At the GAM level, BeZn2Te3 (Imm2) shows a volume of 29 Å³/atom. At the PET-OMAD-S (machine-learned potential) level, SnPtGe (F-43m) (remark: without LO-TO splitting) shows a highest zone-center phonon frequency of 154 cm-1. According to LDA, SiSSe (Ima2) (under 8 GPa pressure) has a computed smallest direct gap of 1.584 eV. At the r2SCAN-L level, ScGa3Al2 (P-3m1) shows a volume of 17 Å³/atom. According to LDA, Nb3Mo3CuAl (Pmm2) has a density of states within about 0.2 eV of the Fermi level of 1.112 states/eV per atom. At the PBEsol level, ordered Ga0.2Al0.8Sb (I-4) shows a volume of 29 Å³/atom. According to r²SCAN, BaSrCaMoO6 (F-43m) has a density of 5.267 g/cm³, a mean distance to the nearest neighbour of 2.154 Å, a lattice constant a of 8.322 Å and a mean distance from the Ca site to its 6 nearest neighbours of 2.247 Å. At the PET-OMAD-S (machine-learned potential) level, normal spinel magnesium orthotitanate (Fd-3m) shows a mean lattice thermal conductivity at 300 K of 27.47 W/(m K) and a mean lattice thermal conductivity at 300 K with a single isotope of each element of 28.11 W/(m K). At the PBEsol level, Cu2Hg2Sc2TeS5 (P1) (remark: doubtful) shows a mean electronic relative permittivity of 10.25 and a long-wavelength refractive index (mean over directions) of 3.201. According to optB88-vdW, 1T-tin diselenide (sheared by +1.12% between the [11-20] and [0001] axes) has a computed smallest direct gap of 0.451 eV. Measurements on unstrained SnSe2 (CdI2 type, P-3m1) find a smallest direct gap of 1.62 eV (single crystal, 300 K, forbidden direct transitions, optical absorption edge). According to PET-MAD-S 1.6 (machine-learned potential), Sn3S2Te (P-3m1) has a formation energy of -0.4 eV/atom. According to PBEsol, ordered In0.5Al0.5Bi (R3m) has a density of states within about 0.2 eV of the Fermi level of 0.061 states/eV per atom.